According to r²SCAN, a pair of substitutional silicon (replacing copper) and interstitial boron atoms in Cu (Fm-3m) (4.05 Å pair in a 108-site cell, 1 host atom common to both first shells, B–Cu coordination number 6) has a minimum B-Cu distance of 1.93 Å.